Computed values

At the PET-OMAD-S+D3(BJ) (machine-learned potential) level, the (111) surface of vacancy-ordered double perovskite Cs2SnCl6 (Fm-3m) (6.2 Å film) shows a specific surface energy of 0.19 J m-2.
At the DFT (PBE) level, a (001) slab of ε-iron monosilicide (11.1 Å film) (remark: doubtful: it includes the strain energy of another functional's geometry) shows a specific surface energy of 2.38 J m-2.
According to DFT (PBE), a (110) slab of face-centered cubic gold (11.4 Å film) (remark: doubtful: it includes the strain energy of another functional's geometry) has a specific surface energy of 0.87 J m-2. Measurements on Au (Fm-3m) find a mean surface energy of 1.41 J/m² (at melting point, in vacuum, zero creep).
At the DFT (PBEsol) level, a (11-20) slab of intermetallic RhPt (R-3m) (6.8 Å film) shows a specific surface energy of 2.49 J m-2.
According to MACE-MPA-0 (machine-learned potential), a (010) slab of NbWB2 (niobium tungsten boride) (Amm2) (8.0 Å film) has a specific surface energy of 3.29 J m-2.
According to SevenNet-0+D3(BJ) (machine-learned potential), a (11-20) slab of layered alpha-lithium aluminium oxide (7.0 Å film) has a specific surface energy of 2.42 J m-2.
At the r2SCAN meta-GGA level, a (11-20) slab of NbMoN2 (niobium molybdenum nitride) (P3m1) (5.8 Å film) shows a specific surface energy of 2.65 J m-2.
At the DFT (PBE) level, a (001) slab of body-centered cubic elemental tantalum (16.4 Å film) (remark: doubtful: it includes the strain energy of another functional's geometry) shows a specific surface energy of 2.53 J m-2. Experiment gives Ta (Im-3m) a mean surface energy of 2.5 J/m² (solid-vapor, at the melting point).
At the DFT (PBEsol) level, a (001) slab of MnWO4 (manganese tungsten oxide) (P2/c) (7.5 Å film) shows a specific surface energy of 1.21 J m-2.
According to PET-OMAD-S (machine-learned potential), a (11-20) slab of Be (beryllium) (P63/mmc) (6.8 Å film) has a specific surface energy of 2.33 J m-2. In experiments on Be (hcp, P63/mmc), the mean surface energy is 1 J/m².
According to DFT (PBE), a (0001) slab of K3P (tripotassium phosphide) (P63/mmc) (15.2 Å film) has a specific surface energy of 0.21 J m-2.
According to PET-MAD-S 1.6 (machine-learned potential), a (111) slab of intermetallic PtCu3 (Pm-3m) (8.6 Å film) has a specific surface energy of 1.70 J m-2.
According to rigid-ion Morse (force field), the (11-20) surface of ScAlO3 (R3c) (7.6 Å film) has a specific surface energy of 2.14 J m-2.
At the DFT (PBE) level, a (110) slab of intermetallic LiAg2Cd (Fm-3m) (4.6 Å film) (remark: doubtful: it includes the strain energy of another functional's geometry) shows a specific surface energy of 0.63 J m-2.
At the DFT (PBE) level, a (11-20) slab of CuPt-ordered In0.5Al0.5P (16.2 Å film) shows a specific surface energy of 0.67 J m-2.
According to r2SCAN meta-GGA, a (10-10) slab of wurtzite indium monoantimonide (15.9 Å film) (remark: doubtful: it includes the strain energy of another functional's geometry) has a specific surface energy of 0.39 J m-2.
At the DFT-LDA level, a (100) slab of D022 titanium trialuminide (I4/mmm) (11.5 Å film) (remark: doubtful: it includes the strain energy of another functional's geometry) shows a specific surface energy of 2.09 J m-2.
At the DFT (PBEsol) level, a (001) slab of intermetallic AuBe (P213) (7.0 Å film) shows a specific surface energy of 1.34 J m-2.
According to PET-MAD-S 1.6 (machine-learned potential), a (110) slab of intermetallic LaBi2 (Cmce) (6.9 Å film) has a specific surface energy of 0.66 J m-2.
According to DFT (PBE), the (100) surface of Tl2CdSnTe4 (I-42m) (8.7 Å film) has a specific surface energy of 0.11 J m-2.
According to SevenNet-0 (machine-learned potential), a (010) slab of Ca2PbO4 (dicalcium lead tetraoxide) (Pbam) (14.6 Å film) has a specific surface energy of 0.97 J m-2.
According to DFT (PBEsol), a (110) slab of HfTaC2 (hafnium tantalum carbide) (P4/mmm) (6.8 Å film) has a specific surface energy of 1.80 J m-2.
According to DFT (PBEsol), a (11-20) slab of intermetallic AgAl (P-6m2) (7.3 Å film) has a specific surface energy of 1.03 J m-2.
At the rigid-ion Morse (force field) level, the (11-20) surface of MgZn3O4 (P3m1) (4.8 Å film) shows a specific surface energy of 1.27 J m-2.